DFT results

- antiparallel AbC AccA stacking of a GaSe-prototype AlSe layer on a ZrS2 layer, sites lettered from the bottom, anions in capitals, strained to a common lattice: rev-vdW-DF2 (remark: not checked against measurements; sensitive to the choice of valence shells) interlayer gap Δz between the interfacial atomic planes 3.086 Å
- tetragonal P4mm KNbO3(001) ferroelectric capacitor with Pt(001) electrodes under short-circuit boundary conditions, 16 cation planes thick, ending in NbO2 below and KO above, fcc Pt strained to fit the film, abrupt single-domain model, polarized toward the top interface, reached by spontaneous reversal from the opposite polarity, planes counted from the interface that the polarization points away from: r2SCAN+rVV10 (remark: not checked against measurements) Bader charge averaged over the cations in cation plane 13 2.84 e, Bader charge averaged over the cations in cation plane 14 0.83 e, Bader charge averaged over the cations in cation plane 15 2.80 e, Bader charge averaged over the cations in cation plane 16 0.80 e
- bare Si(100), with buckled dimers (p(2×2)), Ta atom (bonded to 4 N, and to Si of the surface) of intact adsorbed Ta(NtBu)(NEt2)3, coverage 0.42 per nm²: PBEsol ΔSCF on r2SCAN+rVV10 geometries (remark: not checked against measurements; at best metastable, as a reacted form is lower; less sure, as electrons probably drifted into a level that the hole pulls down; less sure for a transition metal in a compound) core-level Ta 4f7/2 binding-energy shift (relative to Ta bonded to 4 N in gaseous Ta(NtBu)(NEt2)3) 0.73 eV
- rhodium metal (space group Fm-3m), (111) cleavage through a layer of interstitial H, 31.98 H per nm² or 2 per primitive cell of the plane, neutral cell, cut between atomic planes 2.19 Å apart: RPBE on rescaled r2SCAN geometries (remark: the guests' form in the crystal is probably only metastable) relaxed ΔW_sep per H atom (bulk-to-surface E_seg, negative if embrittling) -0.69 eV, relative shift of the relaxed separation work from the pure-crystal value -94.0 %
- fluorinated monoclinic HfO2(001) surface bearing 7.6 bridging F/nm², after 1.9 O/nm² were each substituted by 2 F, removal of one surface atom as HfF4(g), 1.05 nm² cell: HSE06//r2SCAN+rVV10 (remark: not checked against measurements; a rebuilt layer, which a real surface needn't reach; an upper bound; the starting surface has a lower form) E_removal (easiest site found, any ligands from the surface) 3.98 eV
- oxygen interstitial near the interface between monoclinic HfO2(001) and amorphous SiO2, 0.3 Å into the monoclinic HfO2 from interface 2, bonded to 2 O at charge +2, bonded to 2 Hf + 1 Si at charge -2: HSE06 (remark: one site in one model; this method missed its lab check; includes rebonding) configuration coordinate displacement ΔQ for the 0/-2 transition 9.5 amu^½ Å
- Ir(111) with no preadsorbed species, band of the twist of CH2 bonded to C and Ir (mixed with the bend of CH bonded to two C, Ir and Pt; one mode per cell) at the reacting site after the step Pt(MeCp)Me3 → C9H15Pt* + H* (Pt(MeCp)Me3 dissociates at a C-H bond of the ring's methyl), 1.0 nm² cell: PBEsol (remark: such values missed their lab check in r2SCAN+rVV10; the product may have lower forms) harmonic frequency 979 cm-1
- gas-phase dissociation TaCl3(OiPr)2⁻ → TaCl2(OiPr)2 + Cl⁻: ωB97M-V//ωB97X-D3(BJ) (remark: not checked against measurements) dissociation energy D_0 2.22 eV